Calculated properties

| Formula | Symmetry | Method | Calculated band gap E_g [eV] |
|---|---|---|---|
| BaCa3Ti4O12 | Im-3m | r2SCAN | 2.28 |